First-principles data

At the r²SCAN+rVV10 level, zinc-blende BeSe shows an energy of formation of -0.94 eV per atom.

According to r²SCAN+U, orthorhombic LiCrVO4 (space group Imma) has an energy of formation of -2.44 eV per atom.

According to r2SCAN meta-GGA, orthorhombic Sc4ZnS2 (space group Cmcm) has an energy of formation of -1.34 eV per atom.

At the HSE06 hybrid DFT level, orthorhombic LaAsTe (space group Pnma) shows an energy of formation of -1.50 eV per atom.